compound  case  theory  remark  result
step HCHO* → HCO* + H* on p-cymene-precovered Ru(0001) (0.6 p-cymene/nm²)  1.59 nm² cell, cymene: p-cymene  harmonic transition-state theory on optB88-vdW//rev-vdW-DF2  the same calculation in rev-vdW-DF2 missed its lab check on clean surfaces' barriers; an adsorbed state may be short-lived  lg(k_rev/s⁻¹) at 300 °C, site-normalised, unit coverages 9.0
the reaction SiCl* → Cl* + Si* on Si-terminated tetragonal WSi2(112) precovered with 14.5 Si per nm²  1.24 nm² cell  harmonic transition-state theory on optB88-vdW//rev-vdW-DF2  the same calculation in rev-vdW-DF2 missed its lab check on clean surfaces' barriers; the surface itself rearranges; the search may have missed a lower arrangement of the layer  lg(k_rev/s⁻¹) at 300 °C, site-normalised, unit coverages 1.2
the reaction AlH(CH3)2Cl* → Al(CH3)2Cl* + H* on Al/Cu-terminated θ-CuAl2(101)  -  harmonic transition-state theory on rev-vdW-DF2  this method missed its lab check on barriers; no saddle was found on the path  lg(k_rev/s⁻¹) at 300 °C, site-normalised, unit coverages 9.0
reaction CpH* → (Cp)* + H* on Ni-terminated δ-Ni2Si(100) (axes b < a < c) precovered with 15.3 Si per nm²  supercell area of 1.05 nm²  harmonic transition-state theory on optB88-vdW//rev-vdW-DF2  the same calculation in rev-vdW-DF2 missed its lab check on clean surfaces' barriers; the surface itself rearranges  lg(k_rev/s⁻¹) at 300 °C, site-normalised, unit coverages 3.8
reaction Co(iPr-amd)2* → Co(iPr-amd)* + iPr-amd* on Co/Si-terminated CoSi(100)  iPr-amd: N,N'-diisopropylacetamidinate  harmonic transition-state theory on RPBE//rev-vdW-DF2  close to its periodic image, so may depend on the cell's size; may be bound too weakly, as this method favours another spin; no saddle was found on the path  lg(k_rev/s⁻¹) at 300 °C, site-normalised, unit coverages -0.7; log10 of the reactive sticking coefficient at 300 °C -8.2
the reaction H2O* → OH* + H* on Ir(111) precovered with 7.8 CO per nm²  1.03 nm² cell  harmonic transition-state theory on RPBE//rev-vdW-DF2  the layer rearranges into a higher form than its reference, and a lower one may exist  lg(k_rev/s⁻¹) at 300 °C, site-normalised, unit coverages 9.0; log10 of the reactive sticking probability at 300 °C, assuming no blocking by the layer -14.7
H elimination from adsorbed CH4 to adsorbed CH3 on Si-terminated CoSi2(111) already carrying 5.4 CH3/nm²  supercell area of 1.12 nm²  harmonic transition-state theory on optB88-vdW//rev-vdW-DF2  the same calculation in rev-vdW-DF2 missed its lab check on clean surfaces' barriers; the surface itself rearranges; the layer rearranges into a lower form than its reference  lg(k_rev/s⁻¹) at 300 °C, site-normalised, unit coverages -4.2
*SiCl2I2 → *SiCl2I + *I on the Si/Ti-terminated Ti5Si3(0001) facet  -  harmonic transition-state theory on RPBE//rev-vdW-DF2  the program warned about an electronic state; it probably has a faster way to split; a reactant or product has no intact minimum  lg(k_rev/s⁻¹) at 300 °C, site-normalised, unit coverages -6.9